Computed values

Q: What does r²SCAN give for a neutral F monovacancy in cubic B1 C3 Cl1 Cs1 F9 (P2_13) (site 12b at 0.01 0.74 0.95, F-rich)?
A: The defect formation energy is 4.4 eV.

Task: estimate the HSE06 result for the (110) surface of rock-salt AgCl (Fm-3m) (ending in AgCl over AgCl, from the bulk band edges).
Answer: electron affinity 4.8 eV
In the lab, AgCl (Fm-3m) shows an electron affinity of 3 eV.

Q: What does r²SCAN give for a (011)-oriented surface of monoclinic lutetium pyrosilicate (Lu2Si2O7) (P2_1/c) (top layer O, then Lu, O and O)?
A: The outer atoms move out from slab middle (O) is 0.12 Å.

Q: What does r2SCAN+rVV10 give for a (110)-oriented surface of rock-salt dysprosium antimonide (top layer half a layer of DySb, then DySb)?
A: The work function is 4.2 eV.

Task: estimate the r2SCAN with HSE06 band edges result for a Mg-for-Cu substitution in 2H-copper(I) aluminate (P6_3/mmc).
Answer: unpaired electrons (charge +1) 0.00, unpaired electrons (charge 0) 1 and unpaired electrons (charge -1) 0.00

Task: estimate the HSE06 result for a (110)-oriented surface of orthorhombic Ca1 O11 Ti5 (Pnma) (top layer O, then half a layer of Ti, 3 O, Ti, O, CaO2, Ti, half a layer of Ti, O, 2 O, Ti and O, from the bulk band edges).
Answer: electron affinity 3.7 eV

Task: estimate the r²SCAN result for a (110)-oriented surface of tetragonal Ag2 Be1 Ge1 S4 (I-4) (top layer half a layer of AgBe, then S, from the bulk band edges).
Answer: ionization potential 6.0 eV

Q: What does r2SCAN+rVV10 with HSE06 band edges give for a P-for-As substitution in cubic indium(III) arsenide (F-43m) (in the growth that favours it most)?
A: The formation energy with Fermi level in mid gap is 0.04 eV.

Q: What does HSE06 give for the (001) surface of Sr2Ga2S5 (Pbca) (ending in S over Sr, from the bulk band edges)?
A: The ionization potential is 5.5 eV.

Task: estimate the HSE06 result for interstitial H in wurtzite AlN (P63mc) (remark: shallow levels aren't counted).
Answer: highest stable charge 1 e and lowest stable charge -1 e

Task: estimate the DD-RSH-CAM result for interstitial Cd in wurtzite cadmium selenide (remark: further charges may be stable).
Answer: emission width at 300 K (hole capture at charge +1) 0.39 eV

Q: What does r2SCAN+rVV10 give for TiSeS (P63mc)?
A: The volume is 21 Å³ per atom.

Task: estimate the RPA+ on r2SCAN's orbitals result for Ag migration by the interstitial mechanism in GaAs (zinc-blende, charge +1).
Answer: migration barrier (in all three dimensions) 0.31 eV

Task: estimate the HSE06 result for a (100)-oriented surface of monoclinic Al4 Gd4 O11 (Pm) (top layer 2 O, then O, Gd2Al2, O, 2 O, 2 O and O, from the bulk band edges).
Answer: ionization potential 3.6 eV

Task: estimate the r2SCAN+rVV10 result for monoclinic Bi1 O3 Tl3 (P2_1/m).
Answer: volume 21 Å³ per atom

Task: estimate the r2SCAN+rVV10 with HSE06 band edges result for Cs vacancy in anti-CdCl2-type Cs2O (R-3m).
Answer: transition level above valence band (+1/0) 0.68 eV, transition level below conduction band (+1/0) 1.58 eV, transition level above valence band (0/-1) 0.78 eV and transition level below conduction band (0/-1) 1.49 eV